DFT results

rhombohedral Zr2MgCaN4 (R-3m) / PBEsol / ΔE_f -1.6 eV/atom
B2 SnTe / r2SCAN / ΔE_f 0.0 eV/atom [observed: SnTe (Fm-3m): formation enthalpy = -61.3 kJ/mol (298 K)]
Heusler Cu2TiIn (Fm-3m) / r2SCAN / ΔE_f -0.2 eV/atom
tetragonal ScMg4PS4 (P4/nmm) / HSE06 / ΔE_f -1.6 eV/atom